{"compound": "GaZnTiMg", "space_group": "No. 47", "method": "r²SCAN", "electron-phonon resistivity at 300 K [μΩ-cm]": 14.4}